Simulation summary

With r2SCAN meta-GGA, we obtain for Mg2ScTaO6 in R3 a phonon free energy Fph(50 K) of 71 meV atom⁻¹, a phonon free energy Fph(100 K) of 70 meV atom⁻¹, a phonon free energy Fph(200 K) of 64 meV atom⁻¹, a phonon free energy Fph(298 K) of 51 meV atom⁻¹, a phonon free energy Fph(600 K) of -26 meV atom⁻¹ and a phonon free energy Fph(1000 K) of -182 meV atom⁻¹. Calculations on ZnMo2O7 in P2_1 with r2SCAN meta-GGA yield a phonon free energy Fph(50 K) of 71 meV atom⁻¹, a phonon free energy Fph(100 K) of 68 meV atom⁻¹, a phonon free energy Fph(200 K) of 55 meV atom⁻¹, a phonon free energy Fph(298 K) of 35 meV atom⁻¹, a phonon free energy Fph(600 K) of -62 meV atom⁻¹ and a phonon free energy Fph(1000 K) of -244 meV atom⁻¹. With r2SCAN+U+rVV10, we obtain for Ra2MnCl6 in P2_1/c a phonon free energy Fph(50 K) of 23 meV atom⁻¹, a phonon free energy Fph(100 K) of 17 meV atom⁻¹, a phonon free energy Fph(200 K) of -8 meV atom⁻¹, a phonon free energy Fph(298 K) of -44 meV atom⁻¹, a phonon free energy Fph(600 K) of -199 meV atom⁻¹ and a phonon free energy Fph(1000 K) of -465 meV atom⁻¹. Calculations on Zr5CSb3 in P6_3/mcm with r2SCAN meta-GGA yield a phonon free energy Fph(50 K) of 34 meV atom⁻¹, a phonon free energy Fph(100 K) of 31 meV atom⁻¹, a phonon free energy Fph(200 K) of 13 meV atom⁻¹, a phonon free energy Fph(298 K) of -16 meV atom⁻¹, a phonon free energy Fph(600 K) of -145 meV atom⁻¹ and a phonon free energy Fph(1000 K) of -376 meV atom⁻¹. Calculations on CuZn2(AsO4)2 in P-1 with r2SCAN meta-GGA yield a phonon free energy Fph(50 K) of 71 meV atom⁻¹, a phonon free energy Fph(100 K) of 70 meV atom⁻¹, a phonon free energy Fph(200 K) of 60 meV atom⁻¹, a phonon free energy Fph(298 K) of 43 meV atom⁻¹, a phonon free energy Fph(600 K) of -44 meV atom⁻¹ and a phonon free energy Fph(1000 K) of -214 meV atom⁻¹. With r2SCAN meta-GGA, we obtain for BaCoOS in Cmcm a phonon free energy Fph(50 K) of 38 meV atom⁻¹, a phonon free energy Fph(100 K) of 35 meV atom⁻¹, a phonon free energy Fph(200 K) of 18 meV atom⁻¹, a phonon free energy Fph(298 K) of -9 meV atom⁻¹, a phonon free energy Fph(600 K) of -133 meV atom⁻¹ and a phonon free energy Fph(1000 K) of -356 meV atom⁻¹. Calculations on Nb2B3 in Cmcm with r2SCAN meta-GGA yield a phonon free energy Fph(50 K) of 83 meV atom⁻¹, a phonon free energy Fph(100 K) of 82 meV atom⁻¹, a phonon free energy Fph(200 K) of 77 meV atom⁻¹, a phonon free energy Fph(298 K) of 66 meV atom⁻¹, a phonon free energy Fph(600 K) of -1 meV atom⁻¹ and a phonon free energy Fph(1000 K) of -142 meV atom⁻¹. With r2SCAN+U, we obtain for SrMn2(PO4)2 in R-3 a phonon free energy Fph(50 K) of 81 meV atom⁻¹, a phonon free energy Fph(100 K) of 79 meV atom⁻¹, a phonon free energy Fph(200 K) of 70 meV atom⁻¹, a phonon free energy Fph(298 K) of 53 meV atom⁻¹, a phonon free energy Fph(600 K) of -30 meV atom⁻¹ and a phonon free energy Fph(1000 K) of -194 meV atom⁻¹. Calculations on BaCoRuO6 in P312 with r2SCAN+U yield a phonon free energy Fph(50 K) of 69 meV atom⁻¹, a phonon free energy Fph(100 K) of 67 meV atom⁻¹, a phonon free energy Fph(200 K) of 57 meV atom⁻¹, a phonon free energy Fph(298 K) of 40 meV atom⁻¹, a phonon free energy Fph(600 K) of -47 meV atom⁻¹ and a phonon free energy Fph(1000 K) of -218 meV atom⁻¹. Calculations on TmNiBi in F-43m with r2SCAN meta-GGA yield a phonon free energy Fph(50 K) of 22 meV atom⁻¹, a phonon free energy Fph(100 K) of 17 meV atom⁻¹, a phonon free energy Fph(200 K) of -7 meV atom⁻¹, a phonon free energy Fph(298 K) of -43 meV atom⁻¹, a phonon free energy Fph(600 K) of -197 meV atom⁻¹ and a phonon free energy Fph(1000 K) of -461 meV atom⁻¹. With r2SCAN meta-GGA, we obtain for Hf2ZrPt4Sb4 in I-42m a phonon free energy Fph(50 K) of 25 meV atom⁻¹, a phonon free energy Fph(100 K) of 20 meV atom⁻¹, a phonon free energy Fph(200 K) of -2 meV atom⁻¹, a phonon free energy Fph(298 K) of -36 meV atom⁻¹, a phonon free energy Fph(600 K) of -184 meV atom⁻¹ and a phonon free energy Fph(1000 K) of -439 meV atom⁻¹. Calculations on MnSc2ZrS6 in R3 with r2SCAN meta-GGA yield a phonon free energy Fph(50 K) of 38 meV atom⁻¹, a phonon free energy Fph(100 K) of 36 meV atom⁻¹, a phonon free energy Fph(200 K) of 21 meV atom⁻¹, a phonon free energy Fph(298 K) of -4 meV atom⁻¹, a phonon free energy Fph(600 K) of -123 meV atom⁻¹ and a phonon free energy Fph(1000 K) of -339 meV atom⁻¹. With r2SCAN meta-GGA, we obtain for melilite-type Sm2Be2GeO7 a phonon free energy Fph(50 K) of 81 meV atom⁻¹, a phonon free energy Fph(100 K) of 80 meV atom⁻¹, a phonon free energy Fph(200 K) of 73 meV atom⁻¹, a phonon free energy Fph(298 K) of 59 meV atom⁻¹, a phonon free energy Fph(600 K) of -16 meV atom⁻¹ and a phonon free energy Fph(1000 K) of -168 meV atom⁻¹. With r2SCAN meta-GGA, we obtain for Rb2LiPO4 in Cmc2_1 a phonon free energy Fph(50 K) of 72 meV atom⁻¹, a phonon free energy Fph(100 K) of 69 meV atom⁻¹, a phonon free energy Fph(200 K) of 55 meV atom⁻¹, a phonon free energy Fph(298 K) of 34 meV atom⁻¹, a phonon free energy Fph(600 K) of -66 meV atom⁻¹ and a phonon free energy Fph(1000 K) of -252 meV atom⁻¹. Calculations on V3CP in Cmcm with r2SCAN meta-GGA yield a phonon free energy Fph(50 K) of 63 meV atom⁻¹, a phonon free energy Fph(100 K) of 62 meV atom⁻¹, a phonon free energy Fph(200 K) of 55 meV atom⁻¹, a phonon free energy Fph(298 K) of 39 meV atom⁻¹, a phonon free energy Fph(600 K) of -45 meV atom⁻¹ and a phonon free energy Fph(1000 K) of -213 meV atom⁻¹. With r2SCAN+rVV10, we obtain for Hg2As3Br in C2/c a phonon free energy Fph(50 K) of 21 meV atom⁻¹, a phonon free energy Fph(100 K) of 13 meV atom⁻¹, a phonon free energy Fph(200 K) of -16 meV atom⁻¹, a phonon free energy Fph(298 K) of -57 meV atom⁻¹, a phonon free energy Fph(600 K) of -226 meV atom⁻¹ and a phonon free energy Fph(1000 K) of -509 meV atom⁻¹.